intermetallic TiAl2 (Pmmn, no. 59) | SG4 | density of states N(E) averaged over approximately EF ± 0.2 eV: 0.719 states/eV per atom
intermetallic Nb4Mo3Ru2 (P-3m1, no. 164) | PET-OMat-S (machine-learned potential) | E_form: -0.1 eV/atom
rubidium sodium gold oxide RbNa2AuO2 (Pnnm, no. 58), (100) surface plane, 11.2 Å slab | LDA | valence band maximum below the vacuum level: 3.6 eV
intermetallic SrNiAl2(11-20) (R3m, no. 160), 10.5 Å slab | vdW-DF3-opt1 | electron work function: 3.6 eV